Compound & System & Method & Remark & ¹⁷O quadrupolar coupling constant C_Q [MHz] \\
\hline
In-Zn-O in the amorphous phase (In:Zn at. ratio 1:5) & O atom (bonded to 2 In and 2 Zn at 2.02 to 2.19 Å), pristine, quenched model 4 & HSE06 on r²SCAN geometries & such values missed their lab check; a learned potential made the glass & -3.23 \\